Calculations on the (100) surface of MgPtSi (Pnma) with r2SCAN yield a γ_surf of 1.1 J m-2.

Calculations on the LaTh3C4 (001) surface (Cm, monoclinic) with r2SCAN+rVV10 yield a γ_surf of 0.8 J m-2.

With r2SCAN, we obtain for the LaNi4B (10-11) surface (P6/mmm, hexagonal) (no spin) a γ_surf of 1.8 J m-2.

Calculations on the Ti2TcFe (311) surface (P4/mmm, tetragonal) with r2SCAN yield a γ_surf of 2.7 J m-2.